[r²SCAN with the gap of HSE06, with independent particles] wolframite InNbO4: film's extinction coefficient k at 633 nm = 0.00, film's refractive index n at 633 nm = 2.18
[r²SCAN+rVV10 with the gap of HSE06, with independent particles] cubic Cd3BeTe4 (P-43m, #215): film's extinction coefficient k at 633 nm = 0.00, film's refractive index n at 633 nm = 2.96